Q: What does r2SCAN meta-GGA give for a (010)-oriented surface of scandium rhodium cobalt germanide Sc3RhCo2Ge3 [Amm2, #38] (22.1 Å film)?
A: The near-Fermi-level density of states (DOS, window half-width ≈ 0.2 eV) is 0.594 states/eV per atom.

Q: What does DFT (PBEsol) give for manganese mononitride [I4/m, #87]?
A: The near-Fermi-level density of states (DOS, window half-width ≈ 0.2 eV) is 0.755 states/eV per atom.